First-principles data

Crystal & Symmetry & Theory & Excess enthalpy over a mechanical mixture of Amm2 CdHg3STe3 and Amm2 CdZn3STe3 [meV atom⁻¹] \\
\hline
CdZnHg2STe3 & Amm2, No. 38 & LDA+U & 4.527 \\